Calculated properties

GGA-PBEsol run on Ni2AgAl3 [P3m1], Co substituting for Ni (6-fold site), 1 in 8 finished: density of electronic states g(E) within roughly 0.4 eV on either side of the Fermi level = 0.535 states/eV per atom